{"compound": "Ir₂Ho₂Si", "space_group": "Immm, No. 71", "method": "r²SCAN", "ρ × λ [10⁻¹⁶ Ω m²]": 13.6, "resistivity–mean free path product along the most favorable axis [10⁻¹⁶ Ω m²]": 7.7, "resistivity–mean free path product along the least favorable axis [10⁻¹⁶ Ω m²]": 26.0, "charge-current spin polarization Pj (majority spin positive) [%]": 0.00}